revPBE run on ZrNbSi4 (space group F222) finished: density of states within about 0.2 eV of the Fermi level = 0.229 states/eV per atom